| Formula | Symmetry | Functional | Remark | ΔH_f [eV atom⁻¹] |
|---|---|---|---|---|
| ordered In0.5Ga0.25Al0.25As | I-42m | PBEsol | - | -0.3 |
| ordered YHf0.75Zr0.25Pb | C2/m | PBEsol | - | -0.4 |
| HfSn2Se5Te | Cm | r2SCAN+rVV10 | - | -0.7 |
| Sb2S2Se | R3m | HSE06+D3(BJ) | - | -0.3 |
| CdSnPAs | R3m | MACE-MPA-0 (machine-learned potential) | - | -0.1 |
| Sr2CdAs2 | Cmc21 | PBEsol | - | -1.0 |
| BaCaSiBi | Pmmm | HSE06 | - | -0.4 |
| TiNb3Mo2C3 | P3m1 | LDA | doubtful: it includes the strain energy of another functional's geometry | -0.5 |